r2SCAN gives tetragonal AuPd5Mg2Ca4As8 (P-42m) (far pair) a shortest distance between the two Au atoms of 6.053 Å. r2SCAN predicts that monoclinic AuMg7C12 (Cm) (far pair) has a shortest distance between the two Au atoms of 4.840 Å.